Simulation summary

Task: estimate the WC result for monoclinic Li4Mn3FeAs4O16 [Pm] (remark: not the ground state).
Answer: total magnetic moment per atom 0.68 Bohr magnetons per atom

Task: estimate the DFT-PBEsol result for rhombohedral PbCdSeTe [R3m].
Answer: theoretical energy of the lowest unoccupied state relative to the highest occupied state 0.104 eV

Task: estimate the DFT-r2SCAN result for neutral antisite Si on the Ge sublattice (SiGe) (next to 2 Ge and 2 Si) in triclinic Ge3Si [P-1] (cell size N_atoms = 32).
Answer: average outward displacement of the defect's nearest neighbors -0.038 Å and maximum change in position of a host atom 0.040 Å

Q: What does LDA (VWN) give for an In-for-Sn substitution (InSn) in CdI2-type tin diselenide (sublattice concentration 1/9) (remark: doubtful)?
A: The total magnetization of the cell is 0.427 μ_B and the max. atomic spin moment ms is 0.055 μ_B.

Task: estimate the DFT-HSE06 result for Y2O2Se [I4/mmm].
Answer: theoretical E_gap 2.97 eV

Task: estimate the DFT (LDA) result for a Br-for-Te substitution (BrTe) (3-fold site) in rhombohedral PbSb2Te4 [R-3m] (sublattice concentration 1/16).
Answer: theoretical largest gap near EF 0.206 eV and theoretical energy of the lowest unoccupied state relative to the highest occupied state 0.000 eV

Task: estimate the WC result for cubic Mo6AlSi [Pm-3].
Answer: DOS near EF (about ±0.4 eV) 0.479 states/eV per atom

Q: What does DFT-PBEsol give for a P-for-Se substitution (PSe) (site 1 of 2) in tetragonal KNaLi2Se2 [P4mm] (+1% equibiaxial strain parallel to (001), P doping level 25%)?
A: The total magnetization of the cell is 1 μ_B and the max. atomic spin moment ms is 0.718 μ_B.

Task: estimate the DFT-PBE result for a (100)-oriented surface of orthorhombic TaW [Cmmm] (t_film = 11.1 Å).
Answer: vacuum work function 3.97 eV

Task: estimate the B3LYP result for rhombohedral Mg2GeSiO6 [R3].
Answer: theoretical largest gap near EF 6.560 eV and theoretical energy of the lowest unoccupied state relative to the highest occupied state 6.560 eV

Q: What does DFT-PBEsol give for a Si-for-P substitution (SiP) in orthorhombic Li2PNO2 [Cmc21] (sublattice concentration 1/6)?
A: The total magnetization of the cell is 1 μ_B and the max. atomic spin moment ms is 0.202 μ_B.

Q: What does r2SCAN+rVV10 give for a (10-10)-oriented surface of hexagonal MoAl5 [P6322] (t_film = 8.5 Å)?
A: The vacuum work function is 4.21 eV.